{"formula": "PdS", "sg": "P42/mmc", "xc": "PBEsol", "bulk modulus [GPa]": 115}
{"formula": "Ni3Os", "sg": "I4/mmm", "xc": "SevenNet-l3i5 (machine-learned potential)", "bulk modulus [GPa]": 331}
{"formula": "Sn2SiGe3", "sg": "P3m1", "xc": "GFN1-xTB (tight binding)", "bulk modulus [GPa]": 64}
{"formula": "VNbN2", "sg": "P-3m1", "xc": "LDA", "bulk modulus [GPa]": 356}